Computed values

bare Cu(111) slab, surface Cu atom (bonded to 9 Cu, and to N of the adsorbate; 0.1 Å above the adsorbate-free surface's top heavy atom; one of 2 alike) beside intact adsorbed NH2, adsorbate coverage of 1.14 per nm²
functional: r2SCAN+rVV10
min. Cu-Cu bond distance: 2.50 Å
longest Cu–Cu bond: 2.61 Å
Cu–N bond length to the adsorbate: 1.96 Å